Computed values

crystal	symmetry	method	remark	ΔH_mix relative to KSr2BiO5 (Immm) and KCa2BiO5 (Immm) [meV atom⁻¹]
orthorhombic KSrCaBiO5	Imm2	PBEsol+D3(BJ)	doubtful: it includes the strain energy of another functional's geometry	8.237